DFT results

With DFT (PBEsol), we obtain for intermetallic ThIrBi (110) (F-43m) (9.6 Å thick layer) an ionization potential of 3.54 eV.

Calculations on Te substituting for Se (site 2 of 5) in a sheet of W2Mo3Se10 (1 in 20) with HSE06 hybrid DFT (remark: doubtful) yield an ionization potential of 5.53 eV.

With r2SCAN meta-GGA, we obtain for the (100) face of rubidium thallium fluoride RbTl2F7 (Cmmm) (13.8 Å thick layer) an ionization potential of 9.03 eV.

With HSE12s, we obtain for the (100) surface of Al5NP3As (Imm2) (3.8 Å film) an ionization potential of 5.78 eV.

With DFT-LDA, we obtain for Na2TiTeO6 (11-20) (R-3) (8.1 Å thick layer) an ionization potential of 6.91 eV.

With HISS, we obtain for a freestanding sheet of lanthanum thallium iodide LaTlI an ionization potential of 4.23 eV.

With HISS, we obtain for the (11-20) face of KTaO3 (potassium tantalate) (R-3) (8.1 Å thick layer) an ionization potential of 8.17 eV.

With DFT-LDA, we obtain for a freestanding sheet of Mo3S3SeTe2 (Cm) (1L nanosheet) (remark: doubtful) an ionization potential of 5.18 eV.